First-principles data

With WC, we obtain for VNb₂Ge₆ (space group C222) (remark: doubtful: it includes the strain energy of another functional's geometry) a formation energy of -0.37 eV per atom.